{"formula": "V3Co3Pt2", "sg": "Pmmm", "xc": "r2SCAN", "calculated VBM–CBM gap [eV]": 0.00}
{"formula": "Y3ScGa12", "sg": "P4/mmm", "xc": "r2SCAN", "DOS at the Fermi level [per eV per atom]": 0.42}
{"formula": "Ba2CrS4", "sg": "Pnma", "xc": "r2SCAN+rVV10", "width of the fully spin-polarized energy window below the VBM [eV]": 0.98, "absolute difference between majority- and minority-spin CBM energies [eV]": 0.68}
{"formula": "Bi2MnPdO6", "sg": "R3", "xc": "r2SCAN+U", "Mn-projected spin moment magnitude from a calculation with spin-orbit coupling [μ_B]": 3.87}